{"formula": "diamond-cubic germanium", "case": "Fe in an interstitial position (Fe_i)", "xc": "HSE", "remark": "this charge state isn't settled", "nearest-neighbour Fe–Ge distance, charge state +1 [Å]": 2.51}